Simulation summary

Calculations on iron tetrafluoride [P2_1/c] with r²SCAN yield a mass per unit volume of 3.51 g/cm^3, an energy relative to the most stable decomposition products of -56 meV/atom and a cohesive energy E_c of 3.83 eV per atom.
Calculations on Zn9Be2Mn2As2Te10 [P4_2/nmc] with r2SCAN+rVV10 yield a mass per unit volume of 5.58 g/cm^3, an energy relative to the most stable decomposition products of 27 meV/atom and a cohesive energy E_c of 2.91 eV per atom.
With r²SCAN, we obtain for Lu2RuO5 [Cm] a mass per unit volume of 9.08 g/cm^3, an energy relative to the most stable decomposition products of 111 meV/atom, a cohesive energy E_c of 6.40 eV per atom and a D(E_F) of 0.19 per eV per atom.
Calculations on Ge2MoN4 [R3m] with r²SCAN yield a mass per unit volume of 6.08 g/cm^3, an energy relative to the most stable decomposition products of -49 meV/atom and a cohesive energy E_c of 4.99 eV per atom.
With r2SCAN+rVV10, we obtain for Mg3Rh2Sb4 [R3] a mass per unit volume of 6.30 g/cm^3, an energy relative to the most stable decomposition products of 105 meV/atom, a cohesive energy E_c of 3.58 eV per atom and a D(E_F) of 0.57 per eV per atom.
With r²SCAN, we obtain for Ca2Gd2O5 [P6_3/mmc] a mass per unit volume of 5.24 g/cm^3, an energy relative to the most stable decomposition products of 139 meV/atom and a cohesive energy E_c of 6.29 eV per atom.
Calculations on YZnGaO4 [P-1] with r²SCAN yield a mass per unit volume of 5.56 g/cm^3, an energy relative to the most stable decomposition products of 36 meV/atom and a cohesive energy E_c of 5.42 eV per atom.
Calculations on Ba4Ag2PbBi2Te6 [R-3m] with r2SCAN+rVV10 yield a mass per unit volume of 6.33 g/cm^3, an energy relative to the most stable decomposition products of 65 meV/atom, a cohesive energy E_c of 3.72 eV per atom and a D(E_F) of 0.04 per eV per atom.